Simulation summary

Task: estimate the r2SCAN+rVV10 shifted to the HSE06 gap result for C6H14S2Te in P-1.
Answer: RI at 589 nm (almost normal to the bc plane) 1.78, principal refractive index at 589 nm (axis inclined 5° to c) 1.99 and real part of the refractive index at 589 nm with the electric field 6° off the b axis 2.17